Pt/GaP(110) interface with an interlayer of 2 atomic layers of Si
functional: PBEsol
common logarithm of the midgap density of states (DOS): 13.92 per eV and cm²
interfacial separation energy: 2.56 J/m²

lanthanum on a film of 2 AlP atomic layers on (110)-oriented GaP
functional: PBEsol
common logarithm of the midgap density of states (DOS): 13.49 per eV and cm²
interfacial separation energy: 2.34 J/m²

junction with 3 atomic layers of AlP sandwiched between La and Si(110)
functional: PBEsol
common logarithm of the midgap density of states (DOS): 13.76 per eV and cm²
interfacial separation energy: 2.19 J/m²

platinum on a film of 2 MgS atomic layers on (110)-oriented GaP
functional: PBEsol
common logarithm of the midgap density of states (DOS): 12.97 per eV and cm²
interfacial separation energy: 1.25 J/m²
Fermi-level pinning factor S: 0.29

gold on a film of 2 MgS atomic layers on (110)-oriented InP
functional: PBEsol
common logarithm of the midgap density of states (DOS): 13.20 per eV and cm²
interfacial separation energy: 1.23 J/m²

silver on a film of 3 BeTe atomic layers on (110)-oriented GaP
functional: PBEsol
common logarithm of the midgap density of states (DOS): 13.01 per eV and cm²
interfacial separation energy: 1.04 J/m²